Within DFT (PBE), Lu3InS4 [Pm-3m] is found to have an electronic density of states near the Fermi level (within about 0.2 eV) of 0.332 states/eV per atom, a G_VRH of 31.78 GPa, a Young's modulus (Voigt–Reuss–Hill average) of 84.36 GPa, an elastic stiffness c11 of 194.8 GPa, an elastic stiffness c12 of 24.66 GPa and an elastic stiffness c44 of 14.05 GPa.